amorphous phase of InGaZnO₄ (3 K/ps quench), Ga atom (bonded to 4 O; 3.04 Å from the defect) at interstitial H (charge +1; as a hydroxyl; nearest metals Ga at 2.3 Å, Ga at 2.4 Å, In at 2.6 Å, Ga at 3.0 Å and Ga at 3.0 Å) by r2SCAN (remark: such values missed their lab check; a learned potential made the glass) => quadrupole coupling C_Q of ⁷¹Ga -15.7 MHz, field-gradient asymmetry η 0.37